Computed values

## Sc₃P₂Se in Immm, No. 71, same cell size and shape as Sc₃As₂Se
HSE06 results
mean density of states in a window of roughly ±0.2 eV centred on E_F: 0.257 states/eV per atom

## Hf₂Ru in P4/mmm, No. 123, same cell size and shape as Ta₂Ru
GAM results
remark: without LO-TO splitting
ω_max(Γ): 243 cm-1